Simulation summary

| formula | symmetry | system | theory | remark | result |
|---|---|---|---|---|---|
| wurtzite AlN | - | aluminum vacancy neighboring nitrogen-site carbon, total magnetization (μB): 0 for q = -2, 1 for q = -3, metastable minimum for q = -2 | hybrid DFT (HSE06) | the pair isn't bound at some charges; such barriers missed their lab check, and real ones can be far lower | classical capture barrier from the configuration-coordinate curves (electron capture at charge -2) 1.34 eV; Marcus capture barrier (electron capture at charge -2) 1.36 eV; Marcus capture barrier (hole capture at charge -3) 2.39 eV |
| hexagonal GaN | - | fluorine interstitial neighboring gallium-site lithium, net magnetization 0 μB (q = +1), 1 μB (q = 0) | HISS | the same atoms are lower as another defect; the spin is unsure; may be a broken-symmetry spin state; such barriers missed their lab check, and real ones can be far lower | classical capture barrier from the configuration-coordinate curves (hole capture at charge 0) 0.00 eV; Marcus capture barrier (hole capture at charge 0) 0.01 eV |
| 4H-SiC | P63mc | P on Si's site next to a vacancy of Si, on the hexagonal site of Si and the quasi-cubic site of Si, net spin 2 μB at charge +1 and 3 μB at charge 0, in a metastable form at charge +1 | HISS | the same atoms are lower as another defect; may be a broken-symmetry spin state; the spin is unsure; such barriers missed their lab check, and real ones can be far lower | classical capture barrier from the configuration-coordinate curves (hole capture at charge 0) 0.39 eV; Marcus capture barrier (hole capture at charge 0) 0.48 eV |
| baddeleyite (ZrO₂) | - | zirconium-site vanadium, net magnetization 2 μB (q = -1), 3 μB (q = -2) | HISS | such barriers missed their lab check, and real ones can be far lower | classical capture barrier from the configuration-coordinate curves (electron capture at charge -1) 0.00 eV; Marcus capture barrier (electron capture at charge -1) 0.00 eV |
| diamond cubic Si | Fd-3m | Au on Si's site next to Bi on Si's site, net spin 0 μB at charge 0 and 1 μB at charge -1 | HISS | the spin is unsure; such barriers missed their lab check, and real ones can be far lower | classical capture barrier from the configuration-coordinate curves (electron capture at charge 0) 0.49 eV; Marcus capture barrier (electron capture at charge 0) 0.34 eV; Marcus capture barrier (hole capture at charge -1) 1.03 eV |
| m-HfO₂ | - | hafnium-site silicon neighboring oxygen-site carbon, oxygen site having 4 hafnium neighbours, mean distance 2.20 Å, excess of spin-up over spin-down worth 0 μB at charge +2 and 1 μB at charge +1, charge +2 relaxed to a metastable form | hybrid DFT (HSE06) | it has rearranged away from the named sites; one charge is never the lowest (negative U); the host also self-traps holes; such barriers missed their lab check, and real ones can be far lower | classical capture barrier from the configuration-coordinate curves (hole capture at charge +1) 0.29 eV; Marcus capture barrier (hole capture at charge +1) 0.26 eV |
| α-Al₂O₃ | - | aluminum-site tin, net magnetization 1 μB (q = 0), 0 μB (q = -1) | DD-r2SCAN | one charge is never the lowest (negative U); such barriers missed their lab check, and real ones can be far lower | classical capture barrier from the configuration-coordinate curves (electron capture at charge 0) 0.37 eV; Marcus capture barrier (electron capture at charge 0) 0.36 eV |
| β-Si₃N₄ | P6₃/m, #176 | silicon-site technetium, net magnetization 1 μB (q = +2), 2 μB (q = +1) | HISS | such barriers missed their lab check, and real ones can be far lower | classical capture barrier from the configuration-coordinate curves (hole capture at charge +1) 0.06 eV; Marcus capture barrier (hole capture at charge +1) 0.06 eV |
| ZnGaInO₄ | P2/m, #10 | oxygen self-interstitial neighboring gallium-site aluminum, no cation disorder, net spin moment per supercell 0 μB in charge state +2 and 1 μB in charge state +1 | hybrid DFT (HSE06) | one vibration describes it poorly; such barriers missed their lab check, and real ones can be far lower | classical capture barrier from the configuration-coordinate curves (hole capture at charge +1) 1.18 eV |
| CaF₂ | Fm3̄m, #225 | fluorine self-interstitial, net magnetization 1 μB (q = 0), 0 μB (q = -1) | hybrid DFT (HSE06) | from an extrapolated curve; such barriers missed their lab check, and real ones can be far lower | classical capture barrier from the configuration-coordinate curves (hole capture at charge -1) 0.00 eV; Marcus capture barrier (hole capture at charge -1) 0.02 eV |